DFT results

Fe2SbS3 (Pm) | DFT-r2SCAN | largest spin moment within a sphere 1.47 μB
Sr2VS4 (P21/m, monoclinic) | r²SCAN+rVV10 | largest spin moment within a sphere 0.84 μB